With BLYP, we obtain for MgAu2AgAl2(10-10) (space group P-3m1) (11.6 Å thick layer) a workfunction of 4.17 eV.